First-principles data

According to r2SCAN-D4//ωB97X-D3(BJ), gaseous Ta(SH)2 (name: bis(sulfanyl)tantalum) (remark: a ground state's spin is unsure) has an electronic energy of the quartet relative to the doublet of -0.01 eV. According to optB88-vdW//rev-vdW-DF2, SiH<sub>3</sub>SiH<sub>2</sub> adsorbed on the Ni(111) surface (remark: the same calculation in rev-vdW-DF2 missed its lab check; some starts fell apart, so it may be short-lived) has an E<sub>f</sub> (vs. SiH<sub>4</sub>(g), H<sub>2</sub>(g)) of -1.67 eV. At the ωB97M-V//r2SCAN+rVV10 level, the ligand transfer F* + NbCl5 → Cl* + NbFCl4, which hands Cl to a top Zn atom (originally bonded to 4 F and 1 O) on fluorine-passivated wurtzite ZnO(10-10) with 11.9 fluorine atoms per nm² (1.34 nm^2 surface supercell) (remark: not checked against measurements; the surface is metastable, as it has a lower form) shows an energy of reaction between the separated reactants and the separated products of -0.81 eV, a reaction energy to the adsorbed products, referenced to the separated reactants, excluding desorption of -1.98 eV and an energy of the desorbed gaseous product relative to its adsorbed state of 1.17 eV. At the scalar-relativistic PBE0 level, the isolated neutral P–Tc diatomic system (lowest state found, impact parameter b = 0, vs. E<sub>cm</sub>) (remark: not checked against measurements) shows a closest-approach distance at 1000 eV of 0.531 Å and a closest-approach distance at 3000 eV of 0.3611 Å. At the optB88-vdW//rev-vdW-DF2 level, AlBr<sub>2</sub> adsorbed on the Al-terminated Al<sub>3</sub>Ti(110) surface (remark: the same calculation in rev-vdW-DF2 missed its lab check) shows an energy of formation from Al(s), HBr(g) and H<sub>2</sub>(g) of -3.75 eV. According to ωB97X-D3(BJ), an intermediate in the gas-phase ligand metathesis HfI<sub>4</sub> + Al(CH<sub>3</sub>)<sub>3</sub> → Hf(CH<sub>3</sub>)I<sub>3</sub> + Al(CH<sub>3</sub>)<sub>2</sub>I (singlet state, old and new bonds both present) has a d(Al–I) for the bond formed by the reaction of 2.60 Å and an aluminum-iodine bond order from Mayer analysis for the bond that the reaction forms of 0.64. At the transition-state theory on rev-vdW-DF2//r2SCAN+rVV10 level, the reaction OH* + CF3C2H4SH → C3H4F3S* + H2O on amorphous Al<sub>2</sub>O<sub>3</sub> surface bearing 7.2 OH groups per nm² (A = 1.11 nm², P = 10 Pa) (remark: not checked against measurements; one patch of a glass that a learned potential made; the slab has a lower form) shows an Arrhenius activation energy for desorption of the gaseous product at 250 °C of 0.70 eV and a log10 of the desorption rate constant of the gaseous product in s⁻¹ at 250 °C of 8.8. According to scalar-relativistic Hartree-Fock, an isolated pair of neutral Ni and Kr atoms (lowest electronic state found, relative to the separate atoms) (remark: not checked against measurements) has a pair potential V(r) at r = 1.2 Å of 46.43 eV, a pair potential V(r) at r = 1.3 Å of 31.62 eV, a pair potential V(r) at r = 1.4 Å of 22.13 eV, a pair potential V(r) at r = 1.5 Å of 15.66 eV, a pair potential V(r) at r = 1.6 Å of 11.05 eV and a pair potential V(r) at r = 1.8 Å of 6.025 eV. At the LAK on r2SCAN geometries level, an O atom (neighbours Ga at 1.86 Å (which has 5 O), Ga at 1.88 Å (3 O), In at 2.08 Å (5 O); 3.38 Å from the defect) at an O vacancy holding one H (charge 0; as H on metal; the missing O was bonded to 1 In, 1 Ga and 1 Zn; nearest metals Ga at 1.7 Å, In at 1.8 Å, Zn at 2.1 Å, Ga at 3.5 Å and Zn at 3.6 Å) in amorphous mixed oxide of indium, gallium and zinc in the atomic proportions 1:4:1 (remark: a learned potential made the glass; it may ionize in a larger cell; this form is never the stable one in HSE06) shows an atomic s spin population ρ<sub>s</sub> in the PAW sphere of 0.005 electrons and a l = 1 projected spin population in the atom's PAW augmentation sphere of 0.039 electrons. At the PBE0-D3(BJ) level, the gas-phase reaction TiCl4 + SiH4 → TiHCl3 + SiH3Cl shows a magnitude of the imaginary frequency at the transition state of 224 cm^-1, a breaking Si-H bond length in the transition state of 1.673 Å, a breaking Ti-Cl bond length in the transition state of 2.387 Å, a Ti-H distance of the forming bond at the TS of 1.790 Å and a Cl-Si distance of the forming bond at the TS of 2.338 Å. According to r²SCAN, heavily doped β-Ga<sub>2</sub>O<sub>3</sub> (C2/m) in which Sn occupies 1.67% of the Ga positions (N_Sn = 6.3×10²⁰ cm⁻³) (charge-neutral periodic doping, site bonded to 6 oxygen atoms, cell fixed to the undoped r2SCAN lattice, dopant site symmetry m, no spin-orbit interaction) (remark: not checked against measurements) has a number of free electrons per dopant atom of 1. At the optB88-vdW//r2SCAN+rVV10 level, the reaction Ru(tmm)(CO)3 → Ru(tmm)(CO)2* + CO* (Ru(tmm)(CO)3 = tricarbonyl(trimethylenemethane)ruthenium) at a full inhibitor layer of benzenethiol (bound by PhSH → C6H5* + S* + ½ H2; 1.9 per nm²), less one molecule per cell, on bare Ru(0001) (1.57 nm² cell) (remark: not checked against measurements; from a constrained structure, not a true saddle) shows a transition-state energy relative to the separated reactants of -2.94 eV, a barrier height measured from the adsorbed state of 0.16 eV and a transition-state destabilization by the inhibitor (positive if raised), inhibited minus uninhibited surface at their respective best sites of 0.21 eV.